Task: estimate the r2SCAN+rVV10 result for Na2PdH4 in P4/mmm.
Answer: density 2.97 g/cm³, energy above competing phases -8 meV/atom and cohesive energy 2.60 eV/atom